DFT results

Task: estimate the GGA-PBEsol result for Cs3TaSe2Po2 (Fmm2, #42).
Answer: electron band mass 0.88 mₑ

Task: estimate the rSCAN result for MnPbSeTe (Pmn21, #31) (remark: not the ground state).
Answer: largest on-site spin moment 4.424 μB

Task: estimate the SevenNet-0 (machine-learned potential) result for SrAuGe3 (I4mm, #107).
Answer: ΔE_f -0.43 eV per atom

Task: estimate the PET-MAD-S 1.6 (machine-learned potential) result for BaSnF4 (Amm2, #38).
Answer: Hill shear modulus 19.76 GPa, aggregate Young's modulus Y (VRH) 51.61 GPa, ν (Hill average) 0.306, isotropic aggregate V_P 3.816 km/s, speed of sound (shear waves, polycrystal) 2.018 km/s and Debye characteristic temperature from elastic data 251.9 K

Task: estimate the HSEsol+SOC result for Ta3W (Immm, #71).
Answer: calculated energy band gap 0.00 eV

Q: What does HSE give for MoRhAl (Imm2) (on the lattice of MoRhCu)?
A: The calculated energy band gap is 0.00 eV.

Task: estimate the DFT-LDA result for Ca2InCuP2 (P-6m2, #187).
Answer: lowest Γ-point phonon frequency excluding acoustic modes (imaginary reported as negative) -134.9 cm-1

Task: estimate the r²SCAN result for MoCu4 (I4/mmm, #139).
Answer: D(E) averaged from about 0.2 eV below to about 0.2 eV above E_F 0.402 states/eV per atom, intraband plasma frequency ω_p (isotropic average) 6.537 eV, Drude ħω_p (ab-plane component) 7.347 eV, c-axis Drude plasma frequency 4.497 eV, direction-averaged ρλ 9.219 10⁻¹⁶ Ω m² and (ρλ)_ab 7.499 10⁻¹⁶ Ω m²

Q: What does GGA-PBEsol give for D022 ZrAl3?
A: The D(E) averaged from about 0.2 eV below to about 0.2 eV above E_F is 0.345 states/eV per atom and the Fermi-surface average of v_F is 5.895 10⁵ m/s.

Q: What does MACE-MPA-0 (machine-learned potential) give for SrCuAgSnSSe3 (P1, #1)?
A: The mean atomic volume is 25.5 Å3/atom.

Q: What does r²SCAN give for PtAu3 (P4/mmm, #123) (remark: without LO-TO splitting)?
A: The maximum zone-center phonon frequency (no LO-TO splitting) is 157 cm-1.

Q: What does HSE06+D3(BJ) give for Cu2SbNS8 (C2, #5) (remark: without LO-TO splitting)?
A: The maximum zone-center phonon frequency (no LO-TO splitting) is 761 cm-1.